## In₂GaPAs₂ (No. 156), (112̄0)-oriented surface, 6.2 Å thick film
DFT-PBEsol results
ionization potential: 5.04 eV

## PbCdSSe (No. 160), (112̄0)-oriented surface, 4.1 Å thick film
optB86b-vdW results
ionization potential: 5.24 eV